According to LAK on r2SCAN geometries, an H on metal at an O vacancy holding one H (charge -1; with two electrons trapped on metals) in low-density amorphous structure of InGaZnO₄ at 4.75 grams per cubic centimetre (remark: such values missed their lab check, which had only other elements; a learned potential made the glass; some sites may ionize in a larger cell; some sites aren't minima in HSE06; some sites include a lasting rearrangement of the glass; most sites are probably less stable than at charge +1) has a size of the quadrupole coupling C_Q of ²H (mean over the 4 sites where it's bonded to 1 In and 1 Ga) of 0.082 MHz and a size of the quadrupole coupling C_Q of ²H (mean over the 3 sites where it's bonded to 1 In and 1 Zn) of 0.066 MHz.
According to DFT (r2SCAN), an H on metal at interstitial H (charge -1) in amorphous oxide with a metal composition of In:Ga:Zn = 2:1:2 (remark: such values missed their lab check, which had only other elements; a learned potential made the glass; some sites aren't minima in HSE06; some sites include a lasting rearrangement of the glass; most sites probably have a lower form) has a mean magnitude of the ²H quadrupolar coupling constant C_Q over 16 sites of 0.056 MHz, a smallest ²H NMR quadrupolar coupling magnitude C_Q in a set of 16 sites of 0.036 MHz, a ²H nuclear quadrupole coupling constant C_Q (absolute value, maximum over 16 sites) of 0.077 MHz, a 1σ scatter of absolute ²H C_Q values over 16 sites of 0.015 MHz, a size of the quadrupole coupling C_Q of ²H (mean over the 3 sites where it's bonded to 2 In) of 0.048 MHz and a size of the quadrupole coupling C_Q of ²H (mean over the 5 sites where it's bonded to 1 In and 1 Zn) of 0.053 MHz.